Simulation summary

Formula	Symmetry	System	Method	Result
Ni5Pt6	#1	-	r²SCAN	particle elongation (Gibbs–Wulff construction) 1.03; flatness of the minimum-surface-energy crystal shape 1.01; average surface energy γ_avg of the Wulff particle 1.82 J m⁻²; formation energy of a 5 nm nanoparticle 0.120 eV/atom; sphericity of the Wulff shape 0.91
ordered LiBa0.5Sr0.5P(0001) slab	#164	-	r²SCAN	surface energy 0.76 J m⁻²
AgBeAlTe3	#20	carriers: holes	HSE06 with spin-orbit coupling where it matters, at 300 K	hole density-of-states effective mass (HSE06) 0.40 m_e
ZnAl2GeSb4	P-42m	(111) surface	r2SCAN+rVV10	surface energy 0.81 J m⁻²